Computed values

At the PBEsol level, NaBiS2 (sodium bismuth sulfide) (C2/m) (remark: doubtful: it includes the strain energy of another functional's geometry) shows a relative energy vs. Fdd2 ordering of -38.05 meV atom⁻¹.